formula & space group & case & theory & result & measured \\
\hline
rhombohedral InAlO$_{3}$ & #155 & S replacing O ($\mathrm{S_{O}}$) (next to 2 Al and 2 In), substitution level 1/24 & r2SCAN meta-GGA & cell parameter a 5.242 Å; unit-cell edge length c 13.80 Å; mean dopant–neighbour distance over the 4 closest atoms 2.277 Å; change in average atomic volume 3.531 % & - \\
hexagonal TiMoS$_{4}$ & #187 & - & r2SCAN+D3(BJ) & cell parameter a 3.244 Å; unit-cell edge length c 12.16 Å & - \\
HfSnGe2O8 & I-4 & - & GGA-PBEsol & cell parameter a 4.838 Å; unit-cell edge length c 10.61 Å & - \\
δ-WN & P-6m2 & - & r2SCAN meta-GGA & cell parameter a 2.860 Å; unit-cell edge length c 2.894 Å & a = 2.893, c = 2.826 Å (simple hexagonal, 298 K) \\